Simulation summary

PH<sub>3</sub> on an a-SiO<sub>2</sub> slab with a surface density of 4.1 F per nm², undissociated, 0.69 molecules/nm² by r²SCAN+rVV10 (remark: not checked against measurements; one small patch, and a learned potential made the glass; the surface is metastable, as it has a lower form) -> adsorption energy, defined as E(adsorbate/surface) − E(surface) − E(free adsorbate) -0.28 eV
HF adsorbed on Si(100)-(2×1), with one F on each dimer atom, coverage 0.85 per nm², intact by RPA@PBEsol//r²SCAN+rVV10 (remark: not checked against measurements) -> adsorption energy, defined as E(adsorbate/surface) − E(surface) − E(free adsorbate) -0.27 eV
TaCl5 adsorbed on bare α-Al2O3(0001), coverage 0.73 per nm², intact by rev-vdW-DF2//r²SCAN+rVV10 (remark: not checked against measurements) -> adsorption energy, defined as E(adsorbate/surface) − E(surface) − E(free adsorbate) -2.69 eV
B2H6 adsorbed on bare monoclinic HfO2(-111), coverage 0.76 per nm², intact by rev-vdW-DF2//r²SCAN+rVV10 (remark: not checked against measurements; at best metastable, as a reacted form is lower in r2SCAN+rVV10) -> adsorption energy, defined as E(adsorbate/surface) − E(surface) − E(free adsorbate) -0.52 eV
Mo((CH3)3CN)2(N(CH3)2)2 adsorbed on Mo(321) precovered with 5.4 Al per nm², 1.67 nm² cell by optB88-vdW//rev-vdW-DF2 (remark: the same calculation in rev-vdW-DF2 missed its lab check on clean surfaces) -> energy of adsorption (negative = exothermic) -3.03 eV
GaMe3 adsorbed on β-Si3N4(0001) with 6.0 NH2 and 6.0 NH per nm², undissociated, 0.67 molecules/nm² by RPA@PBEsol//r²SCAN+rVV10 (remark: not checked against measurements) -> adsorption energy, defined as E(adsorbate/surface) − E(surface) − E(free adsorbate) -0.89 eV